DFT results

| formula | system | theory | remark | result |
|---|---|---|---|---|
| slab model of the orthorhombic Pca21 HfO₂ (011) surface (free-standing, 4 cation layers) | polar axis: c, cell area: 37 Å², adsorbed H₂O: 3 per face, H⁺ moved from positive to negative face: 1 | r2SCAN+rVV10 | not checked against measurements | interplanar spacing of cation planes 1 and 2, indexed from the surface the polarization points toward 1.663 angstrom; interplanar spacing of cation planes 2 and 3, indexed from the surface the polarization points toward 1.846 angstrom; interplanar spacing of cation planes 3 and 4, indexed from the surface the polarization points toward 1.682 angstrom |
| freestanding (101)-oriented tetragonal ZrO₂ (P42/nmc) thin film with a thickness of 5 cation layers | indexed using lattice parameters 3.6, 3.6 and 5.2 Å, applied biaxial strain of -3%, nothing adsorbed | r2SCAN+rVV10 | not checked against measurements | d_1,2 (cation layers numbered from the surface, mean of both surfaces) 3.012 angstrom; d_2,3 (cation layers numbered from the surface, mean of both surfaces) 3.075 angstrom |
| freestanding (001)-oriented tetragonal Hf₀.₅Zr₀.₅O₂ (P42/nmc) thin film with a thickness of 2 cation layers | indexing cell 3.6 × 3.6 × 5.2 Å, alternate-plane Hf/Zr order, substitution per face: 2 × (2 F for one O) per 26 Å² | r2SCAN+rVV10 | not checked against measurements; the film left that phase as it relaxed, and what it became depends on the search | d_1,2 (cation layers numbered from the surface, mean of both surfaces) 2.702 angstrom |
| freestanding 4-cation-layer (2̄01) slab cleaved from bulk C2/m β-Ga₂O₃ | 12.2 x 3.0 x 5.8 Å reference cell for hkl, uncovered surfaces | r2SCAN+rVV10 | not checked against measurements; the film left that phase as it relaxed, and what it became depends on the search | d_1,2 (cation layers numbered from the surface, mean of both surfaces) 1.352 angstrom; d_2,3 (cation layers numbered from the surface, mean of both surfaces) 3.230 angstrom |